DFT-r2SCAN gives the sessile Lomer edge dislocation in AlAs (space group F-43m) (Burgers vector 1/2⟨110⟩, line along ⟨110⟩, glide plane (001), core structure: 5/7 ring, dipole array with cores 20 Å apart) (remark: not checked against measurements; the crystal between the cell's cores is strongly sheared) a length of the most compressed Al-As bond, As core of 2.36 Å, a maximum Al–As bond length at the As core of 2.64 Å and an As-As bond length at the As core of 2.48 Å.